Calculated properties

## AlH(CH₃)₂* → AlH(CH₃)* + CH₃* on the Al/Ir-terminated IrAl(110) surface with 3.9 preadsorbed Al atoms/nm², slab area 1.02 × 10⁻¹⁴ cm² per cell
harmonic transition-state theory on RPBE//rev-vdW-DF2 results
remark: it may split as it lands; the saddle is mainly another motion than the bond's breaking
log10 of the forward rate constant in s⁻¹ (200 °C): 4.1
log10 of the forward rate constant in s⁻¹ (300 °C): 5.5
log10 of the forward rate constant in s⁻¹ (400 °C): 6.5

## reaction Ir(C2H4)2(acac)* → Ir(C2H4)2* + acac* on Ir(111) precovered with 7.4 O per nm², 1.61 nm² cell, acac: acetylacetonate
harmonic transition-state theory on r²SCAN+rVV10//rev-vdW-DF2 results
remark: the same calculation in rev-vdW-DF2 missed its lab check on clean surfaces' barriers; may be too fast, as any rise to the separated fragments isn't counted
log10 of the forward rate constant in s⁻¹ (200 °C): 4.2
log10 of the forward rate constant in s⁻¹ (300 °C): 6.2
log10 of the forward rate constant in s⁻¹ (400 °C): 7.7
log10 of the reaction probability per collision from the gas (300 °C, if the layer doesn't block it): 0.0

## elementary step AlH₃Cl* → AlH₃* + Cl* on the Al/Cu-terminated η2-CuAl(001) surface, with cell axes ordered b < c < a
harmonic transition-state theory on r²SCAN+rVV10//rev-vdW-DF2 results
remark: the same calculation in rev-vdW-DF2 missed its lab check on barriers; an earlier saddle may be higher
log10 of the forward rate constant in s⁻¹ (200 °C): 8.1
log10 of the forward rate constant in s⁻¹ (300 °C): 8.9
log10 of the forward rate constant in s⁻¹ (400 °C): 9.5
log10 of the backward rate constant in s⁻¹ (300 °C, per site at unit coverages): 10.3

## reaction ScI* + H* → Sc* + HI* on Sc/Si-terminated ScSi(010) (axes c < a < b)
harmonic transition-state theory on RPBE//rev-vdW-DF2 results
remark: a lower minimum lies just before the saddle; the saddle is mainly another motion than the bond's breaking
log10 of the forward rate constant in s⁻¹ (200 °C, per site at unit coverages): -17.5
log10 of the forward rate constant in s⁻¹ (300 °C, per site at unit coverages): -12.0
log10 of the forward rate constant in s⁻¹ (400 °C, per site at unit coverages): -8.2

## reaction Ru(hfac)2(CO)2* → Ru(CF3C(O)CC(CF3)O)(hfac)(CO)2* + H* on Ru(0001) precovered with 15.7 Zn per nm², 1.59 nm² cell, hfac: hexafluoroacetylacetonate
harmonic transition-state theory on RPBE//rev-vdW-DF2 results
remark: the barrier may be too high, as the path starts above the reactants' lowest state; may be too fast, as any rise to the separated fragments isn't counted; the reactant is unbound in this method, so this means little
log10 of the forward rate constant in s⁻¹ (200 °C): -33.6
log10 of the forward rate constant in s⁻¹ (300 °C): -25.5
log10 of the forward rate constant in s⁻¹ (400 °C): -19.8

## reaction NiCp2* + H* → Ni(Cp)* + CpH* on Al-terminated Ni2Al3(10-11)
harmonic transition-state theory on r²SCAN+rVV10//rev-vdW-DF2 results
remark: the same calculation in rev-vdW-DF2 missed its lab check on barriers; may include the slab's own magnetism; the path may rise further; only an estimate, as no saddle converged
log10 of the forward rate constant in s⁻¹ (200 °C, per site at unit coverages): -5.4
log10 of the forward rate constant in s⁻¹ (300 °C, per site at unit coverages): -2.1
log10 of the forward rate constant in s⁻¹ (400 °C, per site at unit coverages): 0.2
log10 of the backward rate constant in s⁻¹ (300 °C, per site at unit coverages): -28.7

## CoH(PF₃)₄* → Co(PF₃)₄* + H* on the Si-terminated CoSi₂(111) surface with 2.7 N(CH₃)₂/nm² preadsorbed, slab area 1.49 × 10⁻¹⁴ cm² per cell
harmonic transition-state theory on optB88-vdW//rev-vdW-DF2 results
remark: the same calculation in rev-vdW-DF2 missed its lab check on clean surfaces' barriers; may be too fast, as any rise to the separated fragments isn't counted
log10 of the forward rate constant in s⁻¹ (200 °C): 13.0
log10 of the forward rate constant in s⁻¹ (300 °C): 13.1
log10 of the forward rate constant in s⁻¹ (400 °C): 13.1
log10 of the reaction probability per collision from the gas (300 °C, if the layer doesn't block it): 0.0

## the reaction SiCl3F* → SiCl3* + F* on Ni/Si-terminated NiSi(010) (axes b < a < c)
harmonic transition-state theory on RPBE//rev-vdW-DF2 results
remark: only an estimate, as no saddle converged; the reactant is unbound in this method, so this means little
log10 of the forward rate constant in s⁻¹ (200 °C): 4.4
log10 of the forward rate constant in s⁻¹ (300 °C): 5.7
log10 of the forward rate constant in s⁻¹ (400 °C): 6.7